Computed values

Calculations on H2S on bare low-quartz SiO2(0001) with siloxane bridges (adsorbed as the whole molecule, 0.70 per square nanometre) with HSE06-D3//r²SCAN+rVV10 (remark: not checked against measurements) yield an E_slab+ads − E_slab − E_ads,free of -0.23 eV.